Computed values

Formula, Space group, Method, ε∞, Ionic contribution to the dielectric constant, RI, Birefringence, sub-bandgap reflectance, Electronic contribution to the polarizability [Å³ per formula unit]
YNbPt2Sn2, Pmn21, DFT-r2SCAN, 18.0, 4.31, 4.24, 0.056, 0.382, 26.8